Calculated properties

Formula  Symmetry  Functional  net magnetic moment μ [μ_B/atom]
TlAlAs₂S₅  P1, No. 1  r2SCAN  0.00
intermetallic WPd₂  Immm, No. 71  r2SCAN  0.00
lithium strontium cadmium arsenide Li₂SrCdAs₂  P3m1, No. 156  r2SCAN+rVV10  0.00
barium tantalum oxide BaTa₂O₆  Fm-3m, No. 225  HSE06  0.00
Nb3Mo11P7S14  P321  r2SCAN+rVV10  0.00
copper nickel sulfide CuNi₂S₄  Fd-3m, No. 227  r2SCAN  0.14
intermetallic Mg₃Ni₂  P-3m1, No. 164  r2SCAN  0.00
strontium beryllium arsenide Sr₂BeAs₂  Ibam, No. 72  r2SCAN+rVV10  0.00
Ta11O2  P1  r2SCAN  0.00
calcium cobalt platinum antimonide CaCoPt₅Sb  P4/mmm, No. 123  r2SCAN  0.00
MgS2O3  Pnma  r2SCAN  0.00
tantalum gallium carbide Ta₄Ga₂C₃  P-3m1, No. 164  r2SCAN  0.00
Ca4SiTe2  I-42d  r2SCAN  0.00
titanium molybdenum nitride Ti₃MoN₄  I-43m, No. 217  r2SCAN  0.00
lanthanum niobium oxide LaNb₈O₁₄  Pbam, No. 55  r2SCAN  0.00
intermetallic ZrTiRh₆  P6₃/mmc, No. 194  r2SCAN  0.00